Calculated properties

| Formula | Symmetry | Theory | Enthalpy of formation [eV/atom] |
|---|---|---|---|
| Fe2F7 | I4/mmm, No. 139 | r2SCAN+U | -2.3 |